{"formula": "tetragonal WPd12Sn3", "sg": "P4/mmm", "xc": "DFT (r2SCAN)", "occupation n_5p per Sn atom": 2.5, "occupied Sn 5p band centre relative to EF [eV]": -4.53}
{"formula": "Y4Pt3", "sg": "R-3", "xc": "DFT (r2SCAN)", "λ at the reflectance dip [nm]": 400, "reflectance R(λ_dip) [%]": 34}